* extra Ga atom at an interstitial site near the amorphous Al2O3/amorphous InGa3Zn2O8 interface, site in a-Al2O3 at 5.2 Å from interface no. 2, coordinated by 4 O in the +3 state and by 1 O in the +1 state: hybrid DFT (HSE06) (remark: one site in one model; one charge is only metastable; this method missed its lab check; includes rebonding) vertical level above valence band of amorphous InGa3Zn2O8 (charge +1 to +2) 0.75 eV, relaxation energy after the vertical transition (charge +1 to +2) 2.31 eV, mass-weighted displacement ΔQ between the charge states (+2/+1) 10.0 amu^½ Å